Simulation summary

rutile titanium dioxide [P42/mnm], technetium atom occupying a titanium lattice site, charge +2, spin 1/2, about C2 symmetry, nucleus: Ti with 6 O at 1.93 to 2.07 Å, 3.63 Å from the atom with the most spin, mean of 4 alike by DD-PBE0 on HSE06 geometries (remark: not checked against measurements) -> e²qQ/h of ⁴⁷Ti -21.9 MHz
amorphous indium gallium oxide with an atomic In:Ga ratio of 3:1, In atom (bonded to 5 O; to 6 O without the defect; 2.58 Å from the defect) at an O vacancy (charge 0; the missing O was bonded to 4 In; nearest metals In at 1.8 Å, In at 2.0 Å, In at 2.4 Å, In at 2.6 Å and In at 3.3 Å) by r2SCAN (remark: not checked against measurements; a learned potential made the glass; it may ionize in a larger cell; with the core hole its sign may differ) -> initial-state indium 1s core-electron binding energy minus its mean value in the film without defects 0.25 eV, initial-state In 1s core-level binding energy shift relative to the same atom in the defect-free structure 0.37 eV
cubic Al (aluminum) [Fm-3m], Zr randomly substituted for Al, defect-to-lattice-site ratio 2.9:100, frozen ions, orientationally averaged by PBEsol + Kubo-Greenwood -> ρ0 14.5 μΩ-cm, concentration-normalised residual resistivity of the defects 5.0 μΩ cm per % of sites
monoclinic ZrO2(-111) hydroxylated to 4.5 bridged OH groups/nm², F atom (bonded to W; one of 3 alike) of intact adsorbed WF6, adsorbed at a surface density of 0.75 × 10¹⁴ per cm² by r2SCAN on r2SCAN+rVV10 geometries (remark: a bond of the surface opens; less sure, as electrons probably drifted into a level that the hole pulls down) -> final-state Bader charge of F, including the core-hole charge 0.06 e, extra electrons in the adsorbate's Bader volumes with the core hole relative to the ground state (overestimate of charge transfer) 0.35
six-coordinate site of α-AlF3(01-12), reaction Al* + F* + Ga(NMe2)3(g) → Al(NMe2)* + GaF(NMe2)2(g) at a top Al atom (originally bonded to 6 F), surface area of 1.92 nm² per cell by r2SCAN+rVV10 (remark: not checked against measurements) -> ligand-uptake reaction energy 0.37 eV
amorphous HfO2 with 6.7 OH per nm², Si atom (in I3Si; bonded to 3 I, and to O of the surface) of reacted SiI4 (split into I3Si (on O) and I (on Hf)), coverage 0.84 per nm² by HSE06 ΔSCF on r2SCAN+rVV10 geometries (remark: not checked against measurements; one small patch, and a learned potential made the glass; other products may be lower) -> ΔBE(Si 2p3/2) vs. gas-phase SiI4 (reference Si bonded to 4 I) -1.88 eV
Si2H6 on Si-precovered (13.7 nm⁻²), Si-terminated NbSi2(10-12), in-plane cell area 1.53 nm² by r2SCAN+rVV10//rev-vdW-DF2 (remark: the same calculation in rev-vdW-DF2 missed its lab check on clean surfaces; the layer has a lower arrangement that the search missed) -> ΔE_ads (negative for stable adsorption) -0.42 eV
tetragonal ordered Mg0.5Zn0.5Se [P-4m2], phosphorus atom occupying a zinc lattice site, ordered phase of the alloy by HSE06 -> maximum stable charge state 3 e
(0001) surface of β-Si3N4 covered with NH2 (6.0 nm⁻²) and NH (6.0 nm⁻²), reaction N-H* + PO(OMe)3 → N-PO(OMe)2* + MeOH (first ligand exchange), in-plane supercell area of 1.50 nm² by HSE06-D3(BJ)//r2SCAN+rVV10 -> calculated band gap of the thin slab before the reaction step (surface states included) 4.14 eV, highest occupied level of the slab relative to the vacuum level before the reaction -4.87 eV, vacuum-aligned lowest empty level of the slab before the surface reaction -0.73 eV, calculated band gap Eg of the thin slab with surface states at the transition-state geometry 4.43 eV, calculated thin-slab band gap including surface states after the reaction and removal of any gaseous product 4.24 eV, vacuum-aligned highest occupied eigenvalue of the slab in the final state without any gas-phase product -4.87 eV
sinoite (disilicon dinitride oxide), vanadium atom occupying a silicon lattice site, charge 0, spin 1/2, about C1 symmetry, nucleus: O with 1 Si at 1.62 Å and 1 V at 1.75 Å, 1.75 Å from the atom with the most spin by r2SCAN on HSE06 geometries (remark: in a test radical the isotropic part was over 25% off the all-electron value) -> ¹⁷O isotropic hyperfine coupling constant 4.78 MHz, axial component of the ¹⁷O hyperfine tensor, (A∥ − A_iso)/2 -3.40 MHz
the reaction (CH3)2NNH2* → N(CH3)2* + NH2* on Mo(110) precovered with 2.3 (Cp) per nm², 1.75 nm² cell by rev-vdW-DF2 (remark: this method missed its lab check on clean surfaces' barriers) -> forward barrier Ea,fwd, referenced to the adsorbed reactant 0.18 eV
threefold-coordinated Ga atom with one dangling bond and three As neighbours, near the interface between HfO2 and GaAs(110), 1.0 Å into the GaAs from interface 1, the upper (110) face of GaAs against HfO2, total charge +1, reaction: Ga-H + H on an anion → bare Ga + H2 by r2SCAN + harmonic transition-state theory (remark: one path at one site in one model; only H's modes are counted; no tunnelling; not checked against measurements) -> kinetic isotope effect on the reverse rate constant, kH/kD, at 125 °C 2.5, kinetic isotope effect on the reverse rate constant, kH/kD, at 400 °C 2.2
gaseous CrO2Et2, name: diethyldioxochromium by ωB97M-V//ωB97X-D3(BJ) -> carbon 2p content of the orbital vacated by vertical electron removal 51 %, chromium 3d content of the orbital vacated by vertical electron removal 18 %, oxygen 2p content of the orbital vacated by vertical electron removal 15 %, hydrogen 1s content of the orbital vacated by vertical electron removal 12 %, root-mean-square (RMS) radius of the orbital from which the electron is removed in vertical ionization 1.7 Å
c-indium oxide, titanium atom occupying an indium lattice site neighboring a silicon atom occupying an indium lattice site, charge +2, on the In site with 6 O at 2.13 to 2.23 Å, atom: Ti with 6 O at 1.85 to 2.35 Å, part of the defect by PBEsol ΔSCF on r2SCAN geometries (remark: such values missed their lab check, which had only other elements) -> Ti 2p core-level binding energy shift relative to substitutional Ti on the In site in charge state +1 0.10 eV
hexagonal Ti5Si3 (pentatitanium trisilicide) [P63/mcm], F bound to the Si vacancy, fluorine with 3 Ti in its first coordination shell by RPBE on rescaled r2SCAN geometries (remark: not checked against measurements) -> Eb of interstitial F to the vacancy (no ZPE, Eb > 0 for attraction) 0.26 eV, trapping energy of interstitial fluorine at the vacancy (positive if trapping is favourable, including r2SCAN zero-point energy) 0.25 eV
substitutional F on the O site in amorphous Ga-Zn-O (Ga:Zn = 1:1), O site originally coordinated by two Ga at 1.92 and 1.96 Å and two Zn at 2.00 and 2.21 Å by DD-PBE0 (remark: a learned potential made the glass; not checked against measurements; one site in one model) -> transition level ε(+/-) measured down from the CBM 0.20 eV